{"formula": "amorphous InGaZnO4 of low density (4.75 g/cm³)", "case": "O atom (bonded to 1 In and 3 Zn at 1.87 to 2.24 Å), defect-free, quenched sample 3", "xc": "HSE06 on r2SCAN geometries", "remark": "such values missed their lab check; a learned potential made the glass", "¹⁷O quadrupole coupling C_Q (eQV_zz/h) [MHz]": 4.15}